First-principles data

Cu5Si in P-62m
functional: PBEsol
single-crystal elastic constant C33: 300.2 GPa
single-crystal elastic constant C44: 56.22 GPa
Drude ħω_p (rms average over x, y and z): 7.216 eV
basal-plane Drude plasma energy ħω_p: 6.726 eV
c-axis Drude plasma frequency: 8.108 eV
direction-averaged ρλ: 8.113 10⁻¹⁶ Ω m²

LaAgAs in P6$_{3}$/mmc
functional: HISS
single-crystal elastic constant C33: 85.71 GPa
single-crystal elastic constant C44: 43.95 GPa
Poisson's ratio (Voigt–Reuss–Hill average): 0.278
polycrystalline longitudinal sound velocity: 4.260 km s⁻¹
polycrystalline shear wave velocity: 2.362 km s⁻¹
Debye temperature from elastic wave velocities: 272.3 K